First-principles data

transition-state theory on RPBE//r2SCAN+rVV10 predicts that the reaction O-Sn(tBu)(NMe2)2* + NH3 → O-Sn(tBu)(NH2)(NMe2)* + HNMe2 (co-reactant's ligand exchange; following O-H* + Sn(tBu)(NMe2)3 → O-Sn(tBu)(NMe2)2* + HNMe2; the grafted Sn is bonded to one O of the surface) on (101) surface of α-cristobalite SiO2 with 4.9 Q³ silanols per nm² (1.63 nm² supercell) (remark: r2SCAN+rVV10 missed its lab check on barriers; a lower path may exist) has a base-10 logarithm of the forward reaction rate constant (s⁻¹) from the adsorbed complex at 300 °C of 2.4 and a base-10 logarithm of the forward reaction rate constant (s⁻¹) from the adsorbed complex at 400 °C of 3.7.